{"compound": "In16Ag16TeSe16S15", "space_group": "P2, monoclinic", "method": "HSEsol", "V/N [Å³ per atom]": 26}
{"compound": "BiNaS2", "space_group": "C2/c, monoclinic", "method": "r2SCAN+rVV10", "formation enthalpy [eV per atom]": -0.9}